First-principles data

r2SCAN+rVV10, Reuss's bound at 300 K gives BiRuSe (P21/c) a r2SCAN Reuss-averaged bulk modulus at 300 K of 118.8 GPa.
r2SCAN+D4 predicts that tetragonal AuI (No. 138) has an E$_f$ of -0.1 eV per atom. In the lab, AuI (P42/ncm) shows a formation enthalpy of 0.8 kJ/mol (298 K).
r2SCAN meta-GGA predicts that rocksalt BaS (No. 225) has a magnetic moment per atom of 0.0 Bohr magnetons per atom.
r2SCAN+D4 gives monoclinic Y$_6$C$_2$N (No. 12) an E$_f$ of -0.7 eV per atom.
r2SCAN+rVV10 gives a (010)-oriented surface of orthorhombic BN (No. 42) a valence band maximum below the vacuum level of 5.9 eV.
HSE06 hybrid DFT predicts that trigonal Mg$_2$Ga$_2$SeS$_4$ (No. 156) has a theoretical minimum vertical gap between the valence and conduction bands of 2.29 eV.
r2SCAN meta-GGA predicts that a Cl interstitial defect in rhombohedral Sc$_2$(CN$_2$)$_3$ (No. 167) has a single-atom chlorine binding energy in the host of -1.02 eV, a relaxation volume of one Cl interstitial of 8.8 Å³ and a change in total cell magnetisation on addition of one chlorine atom of 1 Bohr magnetons.
r2SCAN meta-GGA predicts that rhombohedral Al$_8$BC$_5$ (No. 166) has a shear modulus of 89 GPa and an elastic modulus of 225 GPa.
PET-MAD corrected by r2SCAN gives L12 ZrPt3 (Pm-3m) (temperature: 1600) a thermal expansion anisotropy (α$_{max}$ − α$_{min}$ along the cell axes) from 300 K to 1600 K in MD with a DFT-corrected potential of 0.0 ×10⁻⁶ K⁻¹.
r2SCAN meta-GGA gives a neutral N vacancy in Sc3HfTa2N6 (Cmcm) a change in total supercell magnetisation on introducing a vacancy of 0.00 Bohr magnetons.
r2SCAN+rVV10 gives monoclinic CsTl$_2$BS$_3$ (No. 11) a density of 5.59 g cm⁻³, a formation energy with respect to competing phases of -15 meV/atom and a cohesive energy per atom of 3.79 eV per atom.
HSE06 with spin-orbit coupling where it matters, at 300 K gives sulvanite Cu$_3$TaS$_4$ (carriers: holes) a density of states effective mass of holes calculated with the HSE06 hybrid functional of 1.27 m_0.
r2SCAN, against HSE06's band edges gives a Be interstitial defect in orthorhombic Y$_2$TiO$_5$ (No. 62) a distance of the deepest charge transition level from the closer band edge of 1.23 eV.
r2SCAN meta-GGA predicts that TlNb6Te8 (P-3) has an E$_{surf}$ for the lowest-energy termination of the most easily formed face of 0.21 J/m2.
r2SCAN+U gives the neutral Cr vacancy in α-Cr$_2$O$_3$ (Cr-rich) a defect formation energy of 6.9 eV.
r2SCAN meta-GGA predicts that tetragonal Zr$_4$NiP (No. 124) has a shear modulus of 52 GPa and an elastic modulus of 137 GPa.